formula, space group, theory, Δa/a (%) per 1% ΔV/V, percent c-axis strain at 1% volumetric strain
CuBS2, I-42d, r2SCAN meta-GGA, 0.33, 0.33